DFT results

- InGa5N4As2 (space group Cm, no. 8): MACE-MPA-0 (machine-learned potential) cell volume per atom 15.8 Å³/atom
- MnFe2Ni9 (space group Cmmm), at 3 GPa: MACE-MPA-0 (machine-learned potential) cell volume per atom 11.1 Å³/atom